Computed values

Formula  System  Functional  Remark  Adsorption energy (negative if bound) [eV]  Change in adsorption energy from the clean surface (positive if weaker) [eV]
SiCl$_4$ adsorbate on the Si termination of Mo$_3$Si(110) with an existing PF$_3$ adlayer (3.7 PF$_3$ nm⁻²)  1.35 nm² cell  rev-vdW-DF2  this method missed its lab check on clean surfaces  -0.51  -0.07